Calculated properties

Task: estimate the r2SCAN meta-GGA result for the copper-vacancy pair (Cu$_{Ga}$–V$_{As}$) in zincblende GaAs (space group No. 216) (defect charge of -1) (remark: the vacancy's electrons may be shared out unevenly).
Answer: QTAIM charge of a single Ga atom 4.8 Å away from the defect centre 0.66 e, Ga Bader charge (mean of 2 atoms, 4.9 Å from defect centre) 0.66 e and As Bader charge (mean of 2 atoms, 5.1 Å from defect centre) -0.67 e

Q: What does r²SCAN on r²SCAN+rVV10 geometries give for a surface Ga atom (bonded to 3 As, and to O of the adsorbate; 0.6 Å below the adsorbate-free surface's top heavy atom) beside intact adsorbed HCOOH on bare In$_{0.5}$Ga$_{0.5}$As(110) surface (surface coverage 0.69 nm⁻²) (remark: the alloy is an ordered stand-in)?
A: The ground-state Bader charge of Ga is 0.86 e and the Bader charge of Ga with the core hole (hole charge included) is 0.82 e.

Q: What does r2SCAN meta-GGA give for Be on Ga's site next to interstitial Be in wurtzite GaN (space group P63mc) (charge +1)?
A: The QTAIM charge of a single Ga atom 3.2 Å away from the defect centre is 1.59 e, the QTAIM charge of a single Ga atom 3.5 Å away from the defect centre is 1.61 e, the Ga Bader charge (mean of 2 atoms, 3.6 Å from defect centre) is 1.62 e, the QTAIM charge of a single N atom 3.9 Å away from the defect centre is -1.61 e and the QTAIM charge of a single Ga atom 4.7 Å away from the defect centre is 1.62 e.

Task: estimate the r2SCAN meta-GGA result for the aluminum-hafnium pair (Al$_{Ga}$–Hf$_{Ga}$) in monoclinic Ga$_{2}$O$_{3}$ (q = +1, 6-fold coordinated Ga site, host Ga–O bond lengths 1.94–2.07 Å).
Answer: QTAIM charge of a single Ga atom 4.5 Å away from the defect centre 2.00 e and QTAIM charge of a single Ga atom 4.7 Å away from the defect centre 2.00 e